Calculated properties

* BPSG with an atomic ratio B:P:Si = 3:2:14 (modeled as Si₂₈B₆P₄O₇₅), reaction P-O + CH3OH → P-OCH3 + H-O of one molecule with one P-O bond, at one 1.57 Å bond picked as typical, with the attacked P bonded to 4 O, and the leaving O to 1 P and 1 Si at an angle of 123° to the bond, before the molecule comes: r2SCAN+rVV10 (remark: the glass is a bond-switching model) Bader effective charge of the P being attacked 3.77 e, QTAIM charge of the leaving O atom -1.59 e